Calculated properties

formula  system  functional  remark  adsorption energy with surface reaction, referenced to the gas-phase molecule (exothermic negative) [eV]
HBr adsorbed on hydroxylated monoclinic HfO2(001), with 7.6 bridging OH per nm²  coverage 0.95 per nm², reacted: split into Br (on Hf) and H (on O), 1 Br-H bond opened  rev-vdW-DF2//r2SCAN+rVV10  not checked against measurements; other products may be lower  -1.45
clean C54-TiSi2(001) with adsorbed WF6  coverage 0.64 per nm², reacted: split into WF4 (on Si and Ti), F (on Si and Ti) and F (on Ti), 2 W-F bonds opened  r2SCAN+rVV10  not checked against measurements; the thin slab distorts; the surface is metastable, as it has a lower form; other products may be lower  -5.18
adsorbed F2 on the Si0.5Ge0.5(100)-2×1 surface with singly Cl-terminated dimers (one Cl per dimer atom)  coverage 0.82 per nm², reacted: split into 2 × F (on Si), 1 F-F bond opened  ωB97M-V//r2SCAN+rVV10  not checked against measurements; one random arrangement of the alloy; other products may be lower  -7.18
F2 adsorbed on Si(111), with one H on each top Si atom  coverage 0.87 per nm², reacted: split into 2 × F (on Si), 1 F-F bond opened  rev-vdW-DF2//r2SCAN+rVV10  not checked against measurements  -6.92
AlMe3 adsorbed on bare TiN(111), ending in Ti  coverage 1.08 per nm², reacted: split into AlC2H5 (on Ti), CH3 (on Ti) and H (on Ti), 1 Al-C and 1 C-H bonds opened  rev-vdW-DF2  the same calculation in r2SCAN+rVV10 missed its lab check; counts from the monomer, though the vapour can be largely dimers; other products may be lower  -5.45
AlMe3 adsorbed on α-cristobalite SiO2(101) with 4.9 Cl per nm²  coverage 0.61 per nm², reacted: split into AlC2H6Cl (with Cl from the surface, unbound) and CH3 (on Si), 1 Al-C bond opened  HSE06-D3//r2SCAN+rVV10  not checked against measurements; counts from the monomer, though the vapour can be largely dimers; other products may be lower  -1.54
H2S on the bare AlN(10-10) surface  coverage 1.08 per nm², reacted: split into SH (on Al) and H (on N), 1 S-H bond opened  RPBE-D3//r2SCAN+rVV10  not checked against measurements  -2.76
AlMe3 adsorbed on bare Ge(111), with adatoms and rest atoms (2×2)  coverage 0.60 per nm², reacted: split into AlC2H6 (on Ge) and CH3 (on Ge), 1 Al-C bond opened  HSE06-D3//r2SCAN+rVV10  the same calculation in r2SCAN+rVV10 missed its lab check; counts from the monomer, though the vapour can be largely dimers; other products may be lower  -1.96
N2O adsorbate on the clean (110) surface of tungsten  coverage 0.88 per nm², reacted: split into N2 (on W) and O (on W), 1 N-O bond opened  vdW-DF2  the same calculation in r2SCAN+rVV10 missed its lab check; other products may be lower  -5.45
BCl3 adsorbate on the (110) face of fluorinated rutile SnO2, 4.7 terminal F/nm² and 4.7 bridging F/nm²  coverage 0.78 per nm², reacted: split into BFCl2 (with F from the surface, unbound) and Cl (on Sn), 1 B-Cl bond opened  r2SCAN+rVV10  not checked against measurements; depends on the slab's thickness; other products may be lower  -1.23
SiHCl3 adsorbed on bare amorphous InGaZnO4  coverage 0.86 per nm², reacted: split into SiHCl2 (on O and Zn) and Cl (on Ga), 1 Si-Cl bond opened  RPBE-D3//r2SCAN+rVV10  not checked against measurements; one small patch, and a learned potential made the glass; other products may be lower  -2.58
H2S adsorbed on fluorinated bixbyite Y2O3(111), with 9.3 F per nm²  coverage 0.52 per nm², reacted: split into SH (on Y) and H (on O), 1 S-H bond opened  r2SCAN+rVV10  not checked against measurements; one of several forms of this termination; other products may be lower  -0.91
trimethylindium on clean Ir(111)  coverage 0.98 per nm², reacted: split into InCH3 (on Ir) and 2 × CH3 (on Ir), 2 In-C bonds opened  r2SCAN+rVV10  this method missed its lab check  -3.75
TiCl4 adsorbed on the bare a-Al2O3 surface (a = amorphous)  coverage 0.90 per nm², reacted: split into TiCl3 (on Al and O) and Cl (on Al), 1 Ti-Cl bond opened  r2SCAN+rVV10  not checked against measurements; one small patch, and a learned potential made the glass; other products may be lower  -3.07
Al(NMe2)3 adsorbed on bare anatase TiO2(101)  coverage 0.86 per nm², reacted: split into AlC4H12N2 (on O and Ti) and C2H6N (on Ti), 1 Al-N bond opened  r2SCAN+rVV10  not checked against measurements; counts from the monomer, though the vapour can be largely dimers; other products may be lower  -3.51
clean beta-phase Ga2O3(010) substrate after NF3 adsorption  coverage 0.73 per nm², reacted: split into NO (with O from the surface, unbound) and 3 × F (on Ga), 3 F-N bonds opened  r2SCAN+rVV10  not checked against measurements; the surface is metastable, as it has a lower form; other products may be lower  -7.70
phenol adsorbed on hydroxylated monoclinic ZrO2(-111), with 4.5 bridging OH per nm²  coverage 0.75 per nm², reacted: split into C6H5O (on Zr) and H (on O), 1 O-H bond opened  rev-vdW-DF2//r2SCAN+rVV10  not checked against measurements; other products may be lower  -1.65
ClF3 adsorbed on hydroxylated wurtzite ZnO(10-10), with 3.0 terminal OH, 3.0 bridging OH and 3.0 H2O per nm²  coverage 0.75 per nm², reacted: split into OFCl (with O from the surface, unbound) and 2 × F (on Zn), 2 Cl-F bonds opened  RPBE-D3//r2SCAN+rVV10  not checked against measurements; other products may be lower  -2.23
atomic F adsorbed on GaN(0001), with three Cl for every four top Ga atoms  coverage 0.95 per nm², reacted: on 1 Ga, Cl came loose from the slab, and in the surface 5 Ga-Cl bonds opened and 3 Ga-Cl bonds formed  r2SCAN+rVV10  not checked against measurements; the slab has an unscreened polarization field; other products may be lower  -2.63
SiMeCl3 adsorbed on bare NiAl(110)  coverage 1.08 per nm², reacted: split into SiCH3Cl2 (on Ni) and Cl (on Al and Ni), 1 Si-Cl bond opened  r2SCAN+rVV10  this method missed its lab check; other products may be lower  -1.41
SiCl4 on the bare RuAl(110) surface  coverage 1.00 per nm², reacted: split into SiCl2 (on Ru) and 2 × Cl (on Al and Ru), 2 Si-Cl bonds opened  r2SCAN+rVV10  this method missed its lab check; other products may be lower  -3.30
SiCl4 adsorbate on the clean (10-10) surface of ruthenium  coverage 1.09 per nm², reacted: split into SiCl2 (on Ru) and 2 × Cl (on Ru), 2 Si-Cl bonds opened  r2SCAN+rVV10  this method missed its lab check; other products may be lower  -4.68
AlMe2Cl adsorbed on bare tetragonal SrTiO3(001), TiO2-ended  coverage 0.83 per nm², reacted: split into AlCH3 (on O and Sr), CH3 (on Ti) and Cl (on Ti), 1 Al-C and 1 Al-Cl bonds opened  HSE06-D3//r2SCAN+rVV10  not checked against measurements; the real surface's reconstruction is left out; counts from the monomer, though the vapour can be largely dimers; other products may be lower  -3.76
HCl adsorbed on an amorphous Si3N4 surface carrying 4.3 NH2 and 4.3 NH groups per nm²  coverage 0.86 per nm², reacted: split into Cl (unbound) and H (on N), 1 Cl-H bond opened  r2SCAN+rVV10  not checked against measurements; one small patch, and a learned potential made the glass; the surface is metastable, as it has a lower form; other products may be lower  -1.41
SF6 adsorbed on bare Ta(110)  coverage 0.81 per nm², reacted: split into SF (on Ta) and 5 × F (on Ta), 5 S-F bonds opened  r2SCAN+rVV10  this method missed its lab check; other products may be lower  -16.81
ClF3 adsorbate on the clean (110) surface of molybdenum  coverage 0.89 per nm², reacted: split into Cl (on Mo) and 3 × F (on Mo), 3 Cl-F bonds opened  rev-vdW-DF2  the same calculation in r2SCAN+rVV10 missed its lab check  -12.78
clean beta-phase Mo2N(001) substrate after O2 adsorption  coverage 0.69 per nm², reacted: split into 2 × O (on Mo), 1 O-O bond opened  vdW-DF2  the same calculation in r2SCAN+rVV10 missed its lab check; the surface is metastable, as it has a lower form; other products may be lower  -6.61
HCl adsorbate on the clean (111) surface of rhodium  coverage 1.01 per nm², reacted: split into Cl (on Rh) and H (on Rh), 1 Cl-H bond opened  RPBE  the same calculation in r2SCAN+rVV10 missed its lab check; other products may be lower  -1.19
iPrOH adsorbed on bare θ-TaN(0001), ending in Ta  coverage 1.12 per nm², reacted: split into C3H7O (on Ta) and H (on Ta), 1 O-H bond opened  r2SCAN+rVV10  this method missed its lab check; the surface is metastable, as it has a lower form; other products may be lower  -4.67
WF6-adsorbed hydroxylated bixbyite In2O3 (111) surface, 3.4 bridging OH groups/nm²  coverage 0.56 per nm², reacted: split into WF5 (on O) and F (on In), 1 W-F bond opened  r2SCAN+rVV10  not checked against measurements; other products may be lower  -2.57